{"formula": "Ru", "sg": "P63/mmc, #194", "case": "cleavage along a (0001) plane doped with V at Ru sites, 3.95 V atoms/nm² (1 per 4 primitive surface cells), charge-neutral supercell, cleaved between atomic layers 2.13 Å apart", "xc": "DFT (r2SCAN)", "remark": "r2SCAN probably overstates the clean faces' magnetism", "normal traction Tn at rigid opening δ = 0.25 Å [GPa]": 32.3, "normal traction Tn at rigid opening δ = 0.45 Å [GPa]": 39.2, "normal traction Tn at rigid opening δ = 0.54 Å [GPa]": 39.7, "normal traction Tn at rigid opening δ = 0.65 Å [GPa]": 39.0, "normal traction Tn at rigid opening δ = 0.9 Å [GPa]": 34.6, "normal traction Tn at rigid opening δ = 1.4 Å [GPa]": 22.0}
{"formula": "ordered Hf0.5Zr0.5O2", "sg": "Pc, #7", "case": "yttrium–lanthanum complex (Y(Zr)–La(Hf)), polar orthorhombic phase, Hf and Zr in alternate (001) planes, charge -1, spin 1/2, about C1 symmetry, nucleus: Zr with 7 O at 2.04 to 2.22 Å, 3.19 Å from the atom with the most spin", "xc": "hybrid DFT (HSE06)", "remark": "this charge is never the stable one; the defect's images may have set the spin's place; the isotropic part lacks core polarization", "axial hyperfine parameter b of ⁹¹Zr (defined by A∥ = a + 2b) [MHz]": -0.34}
{"formula": "one additional O atom incorporated in an amorphous Ta39Al14N47 matrix", "case": "in one cell, at the highest saddle of the easiest endless path, with nearby atoms Ta 2.01, Ta 2.04, Al 2.19 Å away", "xc": "DFT (r2SCAN)", "remark": "a learned potential made the glass; no mode is imaginary here, as the unstable one also moves the host", "lowest of the three O vibrational frequencies with host atoms fixed [cm^-1]": 168, "intermediate of the three vibrational eigenfrequencies of the O atom in a static host [cm^-1]": 322, "O vibrational frequency (frozen host, highest of three modes) [cm^-1]": 678}
{"formula": "Si(100)-(2×1):Cl with one Cl on each dimer atom", "case": "etch step (*Si)2(*SiCl)CCl + Cl(g) → (*Si)(*SiCl)CCl2 + *Si• (Cl• breaking the C-Si back bond, from the C side; C in place of the reacting Si atom), lateral cell area of 1.18 nm²", "xc": "RPBE//r2SCAN+rVV10", "remark": "not checked against measurements; other bonds change too; without the halogen atom's spin-orbit coupling", "reaction energy with the separated reactants as the zero of energy [eV]": -0.58}
{"formula": "pristine monoclinic HfO2(-111)", "case": "C atom (in C2H6N; bonded to 3 H and N; one of 2 alike) of the adsorbed product of the step Sn(NMe2)4 → Sn(NMe2)3* + NMe2*, coverage 0.76 × 10¹⁴ cm⁻²", "xc": "r2SCAN ΔSCF on r2SCAN+rVV10 geometries", "remark": "not checked against measurements; the product may have lower forms", "C 1s binding energy shift with respect to C bound to 3 H and one N in gas-phase TDMASn [eV]": -0.99, "initial-state contribution to the C 1s core-level shift relative to C bonded to 3 H and N in gas-phase Sn(NMe2)4 [eV]": 0.10, "final-state component of the C 1s XPS shift relative to C with 3 H and N neighbors in gaseous tetrakis(dimethylamido)tin [eV]": -1.09}
{"formula": "ordered Mg0.125Zn0.875Se", "sg": "F-43m, #216", "case": "cobalt substituting for magnesium (Co(Mg)), alloy with ordered site occupancies", "xc": "DFT (r2SCAN)", "number of singly occupied orbitals in the +1 charge state": 4, "number of singly occupied orbitals in the 0 charge state": 3, "number of singly occupied orbitals in the -1 charge state": 2, "m_loc(Co), q = +1, PAW-sphere projection [μ_B]": 2.52, "m_loc(Co), q = 0, PAW-sphere projection [μ_B]": 2.43, "m_loc(Co), q = -1, PAW-sphere projection [μ_B]": 1.87}
{"formula": "PtF4/Pt(111) adsorption system", "xc": "detailed balance with unit sticking on RPBE//rev-vdW-DF2", "remark": "the same calculation in rev-vdW-DF2 missed its lab check on binding energies", "log10 k_des(200 °C) in s⁻¹": 1.7, "log10 k_des(300 °C) in s⁻¹": 4.3, "log10 k_des(400 °C) in s⁻¹": 6.1}
{"formula": "one additional O atom incorporated in an amorphous Hf41Si11N48 matrix", "case": "averaged over cells, most stable site half occupied in equilibrium with ideal triplet O2 gas", "xc": "RPBE on rescaled r2SCAN geometries", "remark": "not checked against measurements; a most stable site has a host atom moved to another place, and a lower one may have been missed; a learned potential made the glass", "base-10 logarithm of the gas pressure in bar at 25 °C": -143.2, "base-10 logarithm of the gas pressure in bar at 100 °C": -112.5, "base-10 logarithm of the gas pressure in bar at 400 °C": -58.3}
{"formula": "substitutional Ag at a top-layer Sc site of the Sc-terminated ScSi(010) surface", "case": "axes c < a < b", "xc": "BEEF-vdW on rescaled rev-vdW-DF2 geometries", "remark": "the same calculation in rev-vdW-DF2 missed its lab check on pure metals", "Ag-for-Sc substitution energy vs. solid silver and scandium [eV]": 1.89, "E_segr from a like site at 4.8 Å depth to this site (negative if exothermic) [eV]": -0.63}
{"formula": "HiPr-amd adsorbed on Al/Cu-terminated η2-CuAl(001) (axes b < c < a)", "case": "HiPr-amd: N,N'-diisopropylacetamidine", "xc": "rev-vdW-DF2", "ΔZPE of adsorption [eV]": 0.02, "adsorbate net charge from Bader charge analysis [e]": -1.57, "work function change upon adsorption at one adsorbate per 1.48 nm² [eV]": -0.57, "highest adsorbate normal-mode frequency (harmonic approximation) [cm^-1]": 3219}
{"formula": "unmodified NiAl (110) surface", "case": "ordered monolayer of the phosphonic acid C6H7O3P (R-PO(OH)2 → RPO3H* + ½ H2, R = phenyl)", "xc": "rev-vdW-DF2", "remark": "not checked against measurements; a small difference, which magnifies errors", "grafting energy per additional molecule between grafting densities of 3.46 and 4.33 nm⁻² (negative = favourable) [eV]": -2.4}
{"formula": "Co", "sg": "Fm-3m, #225", "case": "under [110] uniaxial tensile stress", "xc": "DFT (r2SCAN)", "remark": "the same calculation in PBEsol missed its lab check; in PBEsol an instability sets in before the peak", "theoretical tensile strength, taken at the first true-stress peak [GPa]": 10.9}